Computed values

At the HSE06+D3 level, MoCoF7 (#74) shows a net moment of 0.0 μB per atom.
According to r2SCAN meta-GGA, V3BC2 (Pmma) has a net moment of 0.0 μB per atom.
At the r2SCAN meta-GGA level, HfWO4 (P21/c) shows a net moment of 0.0 μB per atom.
According to r2SCAN meta-GGA, Sn3InMgLiCs2 (#12) has a net moment of 0.0 μB per atom.